DFT results

| compound | symmetry | case | theory | result |
|---|---|---|---|---|
| SnSe | - | sheet | revPBE | computed E_g (direct) 0.787 eV |
| YLuSe2F2 | R-3m, no. 166 | - | PBE | minimum optical phonon frequency ω_min at the Γ point (imaginary modes negative) 41.62 1/cm; average high-frequency dielectric constant 5.589 |